DFT results

formula; symmetry; method; remark; enthalpy of mixing ΔH_mix from the R-3 end members MgPSe3 and MgAsSe3 [meV/atom]
Mg2AsPSe6; R3, rhombohedral; LDA; doubtful: it includes the strain energy of another functional's geometry; 2.764